First-principles data

transition-state theory on optB88-vdW//r²SCAN+rVV10 gives the reaction RuO4 → RuO4 (which only trades O with the surface, and is left with no bond to it) on amorphous SiO2 with 4.1 Si-CH3 per nm² (1.45 nm² cell, gas at 10 Pa) (remark: r2SCAN+rVV10 missed its lab check on sticking probabilities; a lower path may exist; a lower, reacted state exists; may include the release of crowding strain; one patch of a glass that a learned potential made; the saddle may be that of another motion; the slab may have a lower form; with estimated vibrations) a log10 of the rate constant of the reaction from the adsorbed state in s⁻¹ (250 °C) of -12.0.